Formula; Space group; Functional; Average electron effective mass [m_e]
InGaAlN3; P63mc, no. 186; r²SCAN; 0.17
NbVO5; Pmn21; OFR2; 1.47
FrLiHgTeSe; C2221, no. 20; PBEsol; 0.10
NaAlSe2; C2, no. 5; PBEsol; 0.37